transition-state theory on HSE06-D3(BJ)//r²SCAN+rVV10 with a ωB97M-V cluster correction gives the etch step (*Ge)3GeH + HF(g) → (*Ge)2GeHF + *GeH (HF breaking the Ge-Ge back bond) on (111)-oriented germanium in which every top surface atom carries one H atom (1.25 nm² surface cell) (remark: r2SCAN+rVV10 missed its lab check on barriers) a log10(r/s⁻¹) for barrier crossing per vacant site from the gas at 1 Torr and 25 °C of -29.8, a log10(r/s⁻¹) for barrier crossing per vacant site from the gas at 1 Torr and 250 °C of -15.6, a log10(r/s⁻¹) for barrier crossing per vacant site from the gas at 1 Torr and 600 °C of -8.0 and a decadic logarithm of the barrier-crossing rate constant in s⁻¹ from the adsorbed state at 25 °C of -22.9.

r²SCAN+rVV10 predicts that polar orthorhombic (Pca21) HfO2 with La on 6.25% of the cation sites and Ta on 6.25% of the cation sites ((001) film at 0% biaxial strain, one quasi-random Hf28La2Ta2O64 cell) (remark: not checked against measurements) has an εr^S (static, mean) of 22.9, a static dielectric constant perpendicular to the film plane at constant strain of 23.3, a ⟨ε∞⟩ of 4.79, a static relative permittivity εr along the long axis a at constant strain of 20.2, an ε22(0), electronic plus ionic, at fixed strain of 25.1 and a polar-axis (c) static dielectric constant, strain-clamped of 23.3.

transition-state theory on optB88-vdW//r²SCAN+rVV10 predicts that the reaction O-H* + HfCp(NMe2)3 → O-Hf(C5H5)(NMe2)2* + HNMe2 (HfCp(NMe2)3 = (cyclopentadienyl)tris(dimethylamido)hafnium) at a full inhibitor layer of butylphosphonic acid (bound by BuPO3H2 + OH* → PC4H10O3* + H2O; 3.3 per nm²) on amorphous HfO₂ film surface with an areal OH density of 6.7/nm² (1.19 nm² supercell, gas pressure 10 Pa) (remark: not checked against measurements; from a constrained structure, not a true saddle; one patch of a glass that a learned potential made; the final products' energy is unknown; with estimated vibrations) has a log10 of the net turnover frequency in s⁻¹ at 150 °C, neglecting competing reactions of -51.5, a log10 of the net turnover frequency in s⁻¹ at 250 °C, neglecting competing reactions of -43.0 and a log10 of the net turnover frequency in s⁻¹ at 350 °C, neglecting competing reactions of -37.3.

rev-vdW-DF2 gives an ordered monolayer of the carboxylic acid C5H10O2 (R-COOH → RCOO* + ½ H2, R = butyl) on bare (110)-oriented tantalum surface (4.35 × 10¹⁴ molecules/cm², 1 per cell) (remark: a carboxylate has bent over, and binds through its carbon too) a number of tail bonds in the gauche conformation of 0 per cell, a mean number of adsorbate–substrate bonds of 9 per molecule, an average length of the bonds between the molecule's oxygen and surface tantalum of 2.32 Å and an average length of the bonds between the molecule's carbon and surface tantalum of 2.51 Å.

transition-state theory on rev-vdW-DF2//r²SCAN+rVV10 predicts that the etch step *RhCl + *Cl → RhCl2(g) (the Rh is an adatom, and takes Cl from the terrace) on Rh(111) with 4.0 Cl/nm² on the terrace (0.99 nm² surface cell) (remark: not checked against measurements; a higher saddle may lie on the way; its electronic state is in doubt; r2SCAN+rVV10's magnetism here may be an artefact; the products lie above the transition state) has a log10 of the rate coefficient for barrier crossing in s⁻¹ at 25 °C of 11.7.

HSE06 on r²SCAN geometries gives an O atom (bonded to 3 In; 3.91 Å from the defect) at interstitial H (charge -1; as H on metal; nearest metals In at 1.8 Å, In at 1.9 Å, In at 3.2 Å, In at 3.3 Å and In at 3.4 Å) in amorphous In₂O₃ (a-In₂O₃) (remark: such values missed their lab check; a learned potential made the glass; usually not the lowest form at this charge; includes a lasting rearrangement of the glass) a C_Q (e²qQ/h) of ¹⁷O of 4.13 MHz.

r²SCAN on HSE06 geometries gives a complex of tin at the indium position and a missing zinc atom in monoclinic InGaZnO₄ (P2/m, monoclinic) (Ga and Zn ordered in rows, charge 0, spin 1/2, on the In site with 6 O at a mean 2.19 Å, about C1 symmetry, nucleus: O with 1 Ga at 1.89 Å and 1 Zn at 1.99 Å, with the most spin) (remark: this charge is never the stable one; in a test radical the isotropic part was over 25% off the all-electron value) an isotropic hyperfine interaction with the oxygen-17 nucleus of -93.7 MHz and an A_dip(¹⁷O) (A∥ = A_iso + 2A_dip) of -117 MHz.

r²SCAN+rVV10 gives polar orthorhombic (Pca2_1) Hf₀.₅Zr₀.₅O₂, Gd on 6.25% of cation sites, Ga on 6.25% of cation sites, compensating O vacancies on 3.12% of O sites (zero stress, one Hf₁₄Zr₁₄Gd₂Ga₂O₆₂ special quasirandom structure (SQS)) (remark: not checked against measurements) an isotropic aggregate bulk modulus, (KV + KR)/2 of 210 GPa and a shear modulus (Voigt–Reuss–Hill average) of 95 GPa.

DFT-PBEsol gives Mg on Si's site in 4H-SiC (P63mc) (4H polytype, quasi-cubic (k) Si site, charge -2) an on-site IFC of Mg (softest axis) of 12.7 eV/Å², an on-site force constant of Mg along the intermediate principal axis of 14.3 eV/Å² and a maximum principal value of the onsite force-constant tensor Φii of the magnesium atom of 14.3 eV/Å².

BEEF-vdW on rescaled rev-vdW-DF2 geometries predicts that C_Mo in Mo₃Si(110) (Si-terminated, site depth 2.4 Å) (remark: the same calculation in rev-vdW-DF2 missed its lab check on pure metals; a host atom moved far off its site) has a substitution energy E_subst with CH₄ gas minus 2 H₂ as the C source and solid Mo as the Mo sink of 4.10 eV and a segregation energy E_seg with respect to the same type of site at a depth of 4.1 Å (negative if this site is favoured) of -0.17 eV.

PBEsol on rescaled r²SCAN geometries (VASP) gives As_In at the (111) intrinsic stacking fault in cubic InSb (F4̄3m, cubic) (defect charge of 0) (remark: not checked against measurements; the reference site may not be converged) a ΔE_seg (site adjacent to the fault plane, nearest position, negative = segregation favored) of -0.040 eV.

DFT-HSE06 predicts that molybdenum at the yttrium position in Y₃Al₅O₁₂ garnet (remark: less sure for a partly filled d or f shell; the host's gap may be too narrow) has an E(2+/3+) - E_VBM of 0.58 eV, an E_CBM - E(2+/3+) of 5.72 eV, an E(+/2+) - E_VBM of 2.01 eV, an E_CBM - E(+/2+) of 4.28 eV, an E(0/+) - E_VBM of 3.82 eV and a donor ionization energy (0/+) of 2.48 eV.

r²SCAN+rVV10 gives monolayer Ga₂S₃ in the α-In₂Se₃ structure (at +1% biaxial strain, uniform polarization reversal at fixed lattice, starting with the fourfold metal below and sixfold above, s is the path length over all atoms) (remark: not checked against measurements) a height of the middle anion above the metals' mean at s = 2.09 Å of 0.00 Å.

DFT-HSE06 predicts that iron at the zirconium position in m-ZrO₂ (remark: this method missed its lab check on levels) has a zero-phonon energy for hole capture at a centre of charge -2 of 3.46 eV, a Franck-Condon shift dFC for capture of a hole by a center of charge -2 of 0.94 eV, a mean phonon energy Eph for capture of a hole by the -2 charge state of 71 meV, a lower bound on the electron–phonon coupling strength (Huang–Rhys S) for hole capture at defect charge -2 of 13.3, a classical barrier for nonradiative hole capture in charge state -2 of 1.69 eV and a luminescence band maximum for radiative capture of a hole by the defect with charge -2 of 2.52 eV.

B2GP-PLYP-D3(BJ)//ωB97X-D3(BJ) gives the InCl₂ + Cl⁺ + 2e⁻ channel in the electron ionization of gas-phase InCl₃ (remark: not checked against measurements) a minimum energy thermochemically required for the reaction at 0 K of 16.48 eV.

r²SCAN molecular dynamics gives the recoil ejection of AlF from the surface of fluorinated α-Al2O3(1-102), with 8.2 terminal F and 8.2 bridging F per nm² (kick along the outward normal to the group AlF as a whole with ligands that it shared with its neighbours, which has 5 Al-O and 2 F-Al bonds to the surface and whose Al lies 3.19 Å below the highest atom, 1.22 nm² cell at 0 K, one trajectory after a recoil of 21.16 eV) a max atomic displacement (slab atoms, at the time of AlF₃ escape) of 1.60 Å.